hexagonal Sc2Te (P63mc) | SevenNet-l3i5 (machine-learned potential) (remark: without LO-TO splitting) | maximum zone-center phonon frequency (no LO-TO splitting): 214 cm^-1
tetragonal CrPt (P4/mmm), ε_[001] = -3%, uniaxial | PBEsol | average transverse strain: 0.952 %
trigonal CaZrWO6 (P312) | r2SCAN (remark: doubtful: two programs disagree under PBEsol) | mean nearest-neighbor separation: 2.001 angstrom | average distance from the W site to its 6 nearest neighbors: 1.930 angstrom
hexagonal MoSe3 (P6322) | PBEsol | volume per atom: 22.4 A^3/atom
Co4ZnAl3 (P4/mmm) | HSE06 | lowest Γ-point phonon frequency excluding acoustic modes (imaginary reported as negative): 129.2 cm^-1
YUO4 (P4/mmm) | PBEsol+U+SOC | magnetic moment per atom: 0.12 μ_B/atom
cubic Cs6TaNbS8 (P-43m) | PBEsol | lowest Γ-point phonon frequency excluding acoustic modes (imaginary reported as negative): -31.08 cm^-1 | absorption edge at α = 10 μm⁻¹: 2.886 eV | reflectance at 589 nm: 16.69 % | refractive index at 589 nm: 2.381 | imaginary refractive index (589 nm): 0.000 | refractive index at 193 nm: 2.107
cubic Ru3Si (Fm-3m) | PBEsol+SOC | density of electronic states g(E) within roughly 0.2 eV on either side of the Fermi level: 1.355 states/eV per atom | largest local magnetic moment (spin contribution): 0.908 Bohr magnetons | maximum on-site orbital magnetic moment (absolute value): 0.037 Bohr magnetons
Cu2MnSiSSe3 (Cm) | PBEsol | lowest Γ-point phonon frequency excluding acoustic modes (imaginary reported as negative): 49.81 cm^-1
CsSrP (P4/nmm) | PBEsol | lowest Γ-point phonon frequency excluding acoustic modes (imaginary reported as negative): 31.77 cm^-1
tetragonal Ba2SrSn2O7 (I4/mmm), P = 10 GPa | WC | calculated VBM–CBM gap: 2.58 eV
rhombohedral KHI2 (R-3m) | r2SCAN | stiffness matrix element C44: 0.55 GPa
orthorhombic TiWMo2Si2Ge6 (Imm2) | MACE-MPA-0 (machine-learned potential) (remark: without LO-TO splitting) | maximum zone-center phonon frequency (no LO-TO splitting): 311 cm^-1
monoclinic MnFe3 (P2/m) | PET-OMat-S (machine-learned potential) | arithmetic mean of the Voigt and Reuss shear moduli: 81.04 GPa | Hill-averaged Young's modulus: 210.1 GPa | ν_H: 0.296 | polycrystalline longitudinal elastic wave velocity v_l: 5.820 km/s | transverse wave speed c_T in a polycrystalline solid: 3.133 km/s | Debye temperature derived from elastic moduli: 465.6 K
monoclinic La2ScAlO6 (C2/m) | CAM-B3LYP | calculated lowest direct bandgap: 8.777 eV
Ni2CoPb (F-43m), on the lattice of Ni2CoSn | PBEsol | mean nearest-neighbor separation: 2.528 angstrom | average distance from the Pb site to its 8 nearest neighbors: 2.528 angstrom
orthorhombic CrMn2Ir3 (Amm2) | MACE-MPA-0 (machine-learned potential) | arithmetic mean of the Voigt and Reuss shear moduli: 132.6 GPa | Hill-averaged Young's modulus: 323.0 GPa | ν_H: 0.218 | polycrystalline longitudinal elastic wave velocity v_l: 4.871 km/s | transverse wave speed c_T in a polycrystalline solid: 2.926 km/s | Debye temperature derived from elastic moduli: 407.8 K
tetragonal In5SbAs4 (I4/mmm) | AM05 | density of electronic states g(E) within roughly 0.2 eV on either side of the Fermi level: 0.565 states/eV per atom
cubic BaTiO3 (Pm-3m), (001) biaxial strain, ε = -0.8% | r2SCAN | electron band mass: 0.63 m_e [measured: unstrained BaTiO3 (P4mm): electron mass = 6.5 m_e]
HP1-SiS2, [001] axis strained by -3.6%, remaining dimensions unchanged | MACE-MPA-0+D3(BJ) (machine-learned potential) | strain energy: 7.508 meV atom⁻¹ | uniaxial stress (tension positive): -2.982 GPa
Cd3Zn3S2Se4 (Pm), -0.8% biaxial strain in the (001) plane | r2SCAN | electron band mass: 0.13 m_e
C16H24B2P2 (P-1), at 1 GPa | HISS | calculated VBM–CBM gap: 5.26 eV
RbIn2TlSe4 (P-6m2) | r2SCAN | volume per atom: 28.0 A^3/atom
Ti2PtSiGe (Cmmm) | r²SCAN+SOC (remark: doubtful: it includes the strain energy of another functional's geometry) | energy per atom referenced to the Pmc21 atomic arrangement: 6.086 meV atom⁻¹